Computed values

Boltzmann equation in PET-MAD, on a structure that the potential relaxed and DFT didn't gives Ca2As2O7 (P4_12_12, No. 92) (temperature: 300) a relative weight of the Wigner coherence term in κ_lat at 300 K (BTE with an ML interatomic potential) of 21.09 %, a relative weight of the four-phonon channel in the scattering of phonons that carry heat, from MLIP-based Boltzmann transport at 300 K of 10.9 %, a phonon mean free path at 50% cumulative lattice thermal conductivity at 300 K (BTE, machine-learning potential) of 23.6 nm, a lattice thermal conductivity along the a axis at 300 K from the Boltzmann transport equation with a machine learning interatomic potential of 2.67 W m-1 K-1, a MLIP-based phonon thermal conductivity in the b direction at 300 K from Boltzmann transport theory of 2.67 W m-1 K-1 and a κL,c(300 K) from MLIP + phonon BTE of 2.51 W m-1 K-1.